Computed values

DFT-r2SCAN run on Si DB backed by three C atoms near the 4H-SiC(0001)/Al2O3 interface, 0.8 Å into the 4H-SiC from interface 1, the Si face, (0001), of 4H-SiC against Al2O3, total charge +1, reaction: Si-H + H in a bond of the channel → bare Si + H2 (remark: one path at one site in one model; an end point may not be fully relaxed; the path dips below its end; the same calculation in HSE06 missed its lab check) finished: energy of the final state relative to the neutral dangling bond alone, H2 in the gas and a hole at the valence edge of 4H-SiC = -1.28 eV
DFT-HSE06 run on a C dangling bond (backed by three Si, a C adatom over a second-layer C) near the interface of nitrided SiO2 on the polar faces of 4H-SiC, 0.5 Å into the amorphous SiO2 from interface 1, the Si face, (0001), of 4H-SiC against nitrided SiO2, total charge +1, reaction: C-H + H in a bond of the channel → bare C + H2 (remark: one path at one site in one model; the bonds that change differ from those named; an end point may not be fully relaxed; the path dips below its end; this method missed its lab check) finished: energy of the final state relative to the neutral dangling bond alone, H2 in the gas and a hole at the valence edge of 4H-SiC = -2.37 eV